1. α-cristobalite SiO2(101) with 4.9 single silanols per nm², band of the O-H stretch of OH bonded to Si (the higher in wavenumber of 2 such; one mode per cell) at the reacting site before the step O-SiH2I* + H2O → O-SiH2(OH)* + HI (earlier: SiH2I2 binds at O-H and loses I as HI), 1.6 nm² cell: rev-vdW-DF2 (remark: not checked against measurements) IR intensity per cell with the field normal to the surface 33 km/mol
2. bare silicon (001) surface with a 2×1 reconstruction, band of the rock of GeH3 bonded to Ge (2 modes per cell) at the reacting site after the step GeH4(g) → GeH3* + H* (at neighbouring atoms of two dimers in one row (bare Si and bare Ge)), 2.4 nm² cell: GGA-PBEsol (remark: not checked against measurements; the product may have lower forms) IR intensity per cell with the field normal to the surface 0.2 km/mol